Calculated properties

Li2CaSi (Fm-3m)
functional: DFT-r2SCAN
magnetic moment: 0.00 μB per atom

A15 Nb3Pt (Pm-3n)
functional: DFT-r2SCAN
magnetic moment: 0.00 μB per atom

Ba2ZrTiO6 (Fm-3m)
functional: r²SCAN+rVV10
magnetic moment: 0.00 μB per atom

CaCrO4 (calcium chromate) (I4_1/amd)
functional: r²SCAN+rVV10
magnetic moment: 0.00 μB per atom

monoclinic lithium metavanadate
functional: DFT-r2SCAN
magnetic moment: 0.00 μB per atom

CaLaPdH5 (I4mm)
functional: DFT-r2SCAN
magnetic moment: 0.00 μB per atom

ZrI (zirconium monoiodide) (P-3m1)
functional: rev-vdW-DF2
magnetic moment: 0.00 μB per atom

LiMg2In (F-43m)
functional: DFT-r2SCAN
magnetic moment: 0.00 μB per atom

BeTh2O4Se (Pbcm)
functional: DFT-HSE06
magnetic moment: 0.00 μB per atom

CdO (cadmium oxide) (P4_2/mnm)
functional: DFT-r2SCAN
magnetic moment: 0.00 μB per atom

BaPtO2 (Cmcm)
functional: DFT-r2SCAN
magnetic moment: 0.00 μB per atom

CsRuBr3 (P63/mmc)
functional: DFT-r2SCAN
magnetic moment: 0.00 μB per atom

(NO2)BF4 (I-4)
functional: optB86b-vdW
magnetic moment: 0.00 μB per atom

SrIn2Se2 (R-3m)
functional: r²SCAN+rVV10
magnetic moment: 0.00 μB per atom

SrCdSiS4 (Ama2)
functional: r²SCAN+rVV10
magnetic moment: 0.00 μB per atom

pseudowollastonite (calcium metasilicate) (C2/c)
functional: DFT-r2SCAN
magnetic moment: 0.00 μB per atom